Computed values

transition-state theory on r2SCAN+rVV10 predicts that Mo(CO)6 adsorbed on a full inhibitor layer of aniline (bound by aniline → C6H6N* + ½ H2; 2.6 per nm²) on clean Mo(110) (cell footprint 1.54 nm²) (remark: not checked against measurements; with estimated vibrations) has an Ea(molecular desorption, 250 °C) in the Arrhenius rate law of 0.42 eV, a log₁₀ of the Arrhenius prefactor for desorption of the intact molecule, in s⁻¹, at 250 °C of 16.4, a base-10 logarithm of the rate constant for desorption of the intact molecule in s⁻¹ at 150 °C of 11.4, a base-10 logarithm of the rate constant for desorption of the intact molecule in s⁻¹ at 250 °C of 12.4 and a base-10 logarithm of the rate constant for desorption of the intact molecule in s⁻¹ at 350 °C of 13.0.

transition-state theory with Eckart tunneling on ωB97M-V//ωB97X-D3(BJ) predicts that the gas-phase protolysis SiCl(CH3)3 + N2H4 → SiCl(CH3)2(NHNH2) + CH4 (remark: this method missed its lab check on rates) has a high-pressure-limit log₁₀(reaction efficiency per collision) at 100 °C of -35.2, a high-pressure-limit log₁₀(reaction efficiency per collision) at 200 °C of -29.1, a high-pressure-limit log₁₀(reaction efficiency per collision) at 300 °C of -25.0 and a high-pressure-limit log₁₀(reaction efficiency per collision) at 400 °C of -22.1.

scalar-relativistic CCSD(T) gives an isolated pair of neutral Ba and Ta atoms (lowest electronic state found, relative to the separate atoms) (remark: not checked against measurements; lacks spin-orbit coupling, which matters here; less sure, as one determinant describes the pair poorly) an interatomic potential at 2 Å of 4.114 eV, an interatomic potential at 2.2 Å of 1.215 eV and an interatomic potential at 2.4 Å of 0.129 eV.

r2SCAN predicts that Mn on Rh's site next to a vacancy of Rh in Rh (Fm-3m) (in the lowest form on its migration path) (remark: a rival form or path lies close; the same calculation in PBEsol missed its lab check) has a relaxation volume ΔV_rel of -4.6 Å^3.

LDA gives wurtzite-type AlN with zinc substituted on 8.33% and hafnium on 8.33% of the cation sites ((0001) film, +2% epitaxial strain, one Al₄₀Zn₄Hf₄N₄₈ SQS supercell, single-domain state) (remark: not checked against measurements) an elastic constant C11 of 328 GPa, an elastic constant C12 of 125 GPa, an elastic constant C13 of 119 GPa, an elastic constant C33 of 253 GPa and an elastic constant C44 of 111 GPa.

HSE06+D3(BJ) gives a near-interfacial H_i defect in the a-HfO₂/single-layer WSe₂ heterostructure (0.4 Å into the monolayer WSe2 from interface 1, bonded to 1 O at charge +1, bonded to 1 Hf at charge -1) (remark: one site in one model; one charge is only metastable; its depth differs with its charge; this method missed its lab check) a 0/-1 CTL referenced to the VBM of amorphous HfO₂ of 2.23 eV and an energy from the 0/-1 transition level up to the amorphous HfO₂ CBM of 3.33 eV.

rev-vdW-DF2 on r2SCAN+rVV10 geometries gives the reaction Si-CH3 + CH3OH → Si-OCH3 + CH4 of one molecule with one Si-CH3 bond in organosilicate glass (SiCOH) with two methyl groups to three Si (modelled as Si27C18O45H54) (at one 1.83 Å bond picked for a low transition state, with the attacked Si bonded to 3 O and 1 C, and the leaving C to 3 H and 1 Si at angles of 111°, 111° and 111° to the bond) (remark: barely checked against measurements; the glass is a bond-switching model; probably about 0.2 eV too low, to judge by coupled cluster on molecules) a TS energy (relative to the isolated molecule and bare glass) of 1.50 eV and a reaction barrier measured from the molecule's most stable state beside the bond of 1.97 eV.

HSE06 (relaxed in HSE06) predicts that N on O's site in amorphous In-Ga-Zn oxide (In:Ga:Zn = 2:3:1) (at an O site originally bonded to Ga at 1.85 Å, Ga at 2.02 Å, In at 2.09 Å, Fermi level at the conduction band minimum, against ½N2 and ½O2) (remark: a learned potential made the glass; not checked against measurements, and a related check on crystals missed; one site in one model) has an E_form, charge state +1 of 5.02 eV and an E_form, charge state 0 of 4.58 eV.

r2SCAN+rVV10//rev-vdW-DF2 predicts that the dissociation of adsorbed SiFI into adsorbed SiF and adsorbed I on the Si-terminated (021) surface of C49-TiSi₂ (indexed with a < c < b) (remark: the same calculation in rev-vdW-DF2 missed its lab check; the saddle has no imaginary mode on a rigid slab; the surface itself rearranges; the barrier may be too low, as DFT didn't follow the whole path) has an activation barrier relative to the adsorbed reactant of 0.14 eV.

ωB97M-V//ωB97X-D3(BJ) predicts that electron-impact ion-pair formation from gas-phase MgHCl giving MgH⁺ and Cl⁻ (remark: not checked against measurements) has a thermochemical threshold at 0 K of 8.22 eV.

PBEsol + Boltzmann transport with a constant mean free path gives Ru₂P (Pnma, No. 62) (after r2SCAN structural relaxation, unit cell with b < a < c) (remark: the same calculation in r2SCAN missed its lab check) an apparent Hall density at T = 295 K based on the magnitude of the average RH of 3.24 ×10²² cm⁻³ and a Hall mobility μH at 295 K per nanometer of mean free path of 1.00 cm2/V·s.

r2SCAN with HSE06 band edges predicts that Ru on Ti's site in tetragonal PbTiO3 (P4mm) (in the growth that favours it most, with chemical potentials relative to the elements of 0 eV for Ru and -6.58 eV for Ti) (remark: not checked against measurements) has a charge-state +2 formation energy (EF at the VB maximum) of -0.54 eV, a charge-state +1 formation energy (EF at the VB maximum) of -0.48 eV, a charge-state 0 formation energy (EF at the VB maximum) of 0.85 eV, a charge-state -1 formation energy (EF at the VB maximum) of 2.82 eV, a charge-state -2 formation energy (EF at the VB maximum) of 5.01 eV and a charge-state -3 formation energy (EF at the VB maximum) of 9.01 eV.

scalar-relativistic CCSD(T) predicts that an isolated pair of neutral Kr and Xe atoms (lowest electronic state found, head-on collision, by centre-of-mass energy) (remark: the same calculation in r2SCAN missed its lab check on noble gases' repulsion below 80 eV) has a closest-approach distance at 1 eV of 2.846 Å, a closest-approach distance at 3 eV of 2.495 Å, a closest-approach distance at 10 eV of 2.080 Å, a closest-approach distance at 30 eV of 1.675 Å, a closest-approach distance at 100 eV of 1.276 Å and a closest-approach distance at 300 eV of 0.963 Å.

RPBE//r2SCAN+rVV10 predicts that the removal of one surface atom as H2O(g) on initially bare wurtzite ZnO(10-10), after adsorbing 8.9 HF per nm² (1.34 nm² cell) (remark: not checked against measurements; a rebuilt layer, which a real surface needn't reach; an upper bound) has an E_rem, lowest value among the sites found, any ligands sourced from the surface of 0.49 eV.

r2SCAN-D4//ωB97X-D3(BJ) gives the gas-phase dissociative ionization e⁻ + Ge(O)Me → GeO + CH3⁺ + 2 e⁻ (remark: not checked against measurements) a thermochemical threshold at 0 K of 10.77 eV.

B2GP-PLYP-D3(BJ)//ωB97X-D3(BJ) gives the gas-phase dissociative ionization e⁻ + GaCl2(OPh) → GaCl(OPh)⁺ (rearranged) + Cl + 2 e⁻ (remark: not checked against measurements) a thermochemical threshold at 0 K of 11.57 eV.

HSE06 ΔSCF on r2SCAN+rVV10 geometries gives a C atom (in C5H9O2; bonded to 2 C and O) of reacted acetylacetone (enol) (turned into C5H9O2 (with H from the slab, on Si)) on H-covered Si(100)-p(2×1) with all dimers doubly occupied (one H per dimer Si) (θ = 0.85 nm⁻²) (remark: other products may be lower) a C 1s core ionization energy (relative to the vacuum level of the surface with no adsorbate, calibrated using one experimental peak) of 290.71 eV.

r2SCAN+rVV10 gives HCOOH on the diamond (100) (2×1) reconstructed surface with each dimer atom capped by one H (molecular adsorption, coverage 0.99 nm⁻²) a Bader charge on the adsorbate (net, positive for electron loss) of -0.02 e and a vacuum-level change caused by the adsorbate of -0.05 eV.

rev-vdW-DF2 predicts that OSiO adsorbed on Ir(111) (remark: this method missed its lab check) has a formation energy (gas-phase references: H₂O, SiH₄, H₂) of -1.40 eV.

HSE06 + Boltzmann transport with a constant mean free path predicts that Pt3Bi2Se2 (I213) (r2SCAN structure) (remark: the same calculation in r2SCAN missed its lab check) has an apparent Hall density at T = 295 K based on the magnitude of the average RH of 2.85 ×10²² cm⁻³ and a Hall mobility μH at 295 K per nanometer of mean free path of 0.673 cm2/V·s.

HSE06 predicts that V_N near the interfaces of Si₃N₄ on polar-terminated GaN (5.3 Å into the amorphous Si3N4 from interface 2, the N face, (000-1), of GaN against Si3N4, total charge +2, reaction: H in the N vacancy → the vacancy + H on a nearby anion) (remark: one path at one site in one model; not checked against measurements) has a reaction energy ΔEr (EFS − EIS) of 0.37 eV.

r2SCAN+rVV10//rev-vdW-DF2 gives the reaction Co(EtCp)* + H* → Co* + EtCpH* on Al/Co-terminated CoAl(110) (EtCpH: 1-ethylcyclopentadiene) (remark: the same calculation in rev-vdW-DF2 missed its lab check; the energy of spin polarization is rev-vdW-DF2's; may be too high, as its change with spin is borrowed; the saddle is only one stage's, and another may be higher; DFT didn't follow the whole path; the slab's lower magnetic state isn't used) an energy barrier measured from the isolated adsorbed reactants of 2.18 eV.

scalar-relativistic LDA predicts that a two-atom system of uncharged K and Ni in free space (lowest-energy state found, with respect to the isolated atoms) (remark: not checked against measurements) has an interatomic potential at 1.8 Å of -1.020 eV, an interatomic potential at 2 Å of -1.434 eV and an interatomic potential at 2.2 Å of -1.583 eV.

PBE0-D3(BJ)//ωB97X-D3(BJ) predicts that the gas-phase reaction e + BH(OH)₂ → OH⁺ + BH(OH) + 2e (remark: not checked against measurements) has a thermochemical threshold at 0 K of 19.16 eV.